DFT results

Formula & Symmetry & Case & Functional & WF [eV] \\
\hline
YThN$_{2}$ & P4/mmm & (110) surface & DFT-r2SCAN & 1.83 \\
Ca$_{2}$Au$_{2}$Pb & P4/mbm & (201) surface & DFT-r2SCAN & 3.10 \\
YTaN$_{2}$ & Pnma & (010) surface & DFT-r2SCAN & 3.48 \\
Mn$_{4}$FeGa$_{3}$ & P$\bar{3}$1m & (2$\bar{1}$$\bar{1}$2) surface & DFT-r2SCAN & 4.26 \\